Compound & Symmetry & Method & Result \\
\hline
CrVI4 & Imma & HSE06 & calculated VBM–CBM gap 1.54 eV \\
Ra2SrTe6 & I422, #97 & HSE06 & calculated VBM–CBM gap 1.19 eV \\
SbCl3F2 & P63/mmc & r2SCAN+D4 & ρ 2.79 g/cc; ΔE vs. competing phases 63 meV atom⁻¹ \\
stannite Cu2HgGeS4 & I-42m, #121 & PBE & heat of formation -0.30 eV atom⁻¹ \\